First-principles data

RbKBr2 (P4/mmm); r2SCAN+rVV10; cell volume per atom 37.7 Å^3/atom